DFT results

When the reaction Sc* + TaCl5(g) → [1 Ta in Sc's place, with 2 Cl adsorbed]* + ScCl3(g) at a top Sc atom (originally bonded to 5 O) on bare (111) facet of bixbyite-structured Sc₂O₃ (surface area of 1.67 nm² per cell) is calculated with rev-vdW-DF2//r²SCAN+rVV10 (remark: not checked against measurements), the calculated reaction energy of the conversion reaction is -3.03 eV.
We ran HSE06-D3(BJ)//r²SCAN+rVV10 on the reaction La* + NbCl5(g) → [1 Nb in La's place, with 2 Cl adsorbed]* + LaCl3(g) at a top La atom (originally bonded to 6 O) on bare hexagonal La2O3(0001) (1.20 nm² cell) (remark: not checked against measurements) and found that its calculated reaction energy of the conversion reaction is -3.54 eV.